{"formula": "monoclinic strontium aluminate", "xc": "r²SCAN for the defects, against the other code's G0W0 band edges", "n-type doping limit below G0W0's conduction-band bottom [eV]": -0.07}
{"formula": "ScHfN₂", "sg": "C2/m, no. 12", "xc": "r²SCAN", "computed band gap [eV]": 0.00}
{"formula": "InSbSe", "sg": "Pnma", "xc": "r²SCAN+rVV10", "volume [Å³/atom]": 31.4}
{"formula": "layered perovskite KLaTiO₄", "xc": "r²SCAN+rVV10", "energy of formation [eV/atom]": -3.34}
{"formula": "Nb₃GaC₂", "sg": "P6₃/mmc, no. 194", "case": "(10-11) slab", "xc": "r²SCAN", "surface energy [J/m2]": 2.24}
{"formula": "CuBe₂GaSe₄", "sg": "I-42m, no. 121", "xc": "r²SCAN+rVV10", "shear modulus [GPa]": 42, "Young's modulus [GPa]": 107}
{"formula": "YNiGe", "sg": "Pnma, no. 62", "xc": "r²SCAN", "bulk modulus [GPa]": 112}
{"formula": "HfNbB3", "sg": "Cmcm", "xc": "r²SCAN", "bulk modulus [GPa]": 265}
{"formula": "La₂MgSnO₆", "sg": "P2₁/c, no. 14", "xc": "G0W0@r²SCAN (with r²SCAN's spin-orbit coupling added)", "computed least direct gap by G0W0 with spin-orbit coupling [eV]": 6.76, "computed excess of the least direct gap over the band gap by G0W0 with spin-orbit coupling [eV]": 0.21}
{"formula": "Ba₃As₄", "sg": "Fdd2, no. 43", "case": "(111) slab", "xc": "r²SCAN+rVV10", "surface energy [J/m2]": 0.57}
{"formula": "scheelite-type calcium molybdate", "sg": "I4₁/a, no. 88", "xc": "derived from HSE06, and from the study of self-trapping (r²SCAN, with the carrier's self-interaction removed), with any spin-orbit correction", "computed band gap, with any spin-orbit shift, less the depth of the self-trapped hole's level [eV]": 3.74}
{"formula": "Mg6Se5S", "sg": "C2/m", "xc": "HSE", "energy of formation [eV/atom]": -1.43}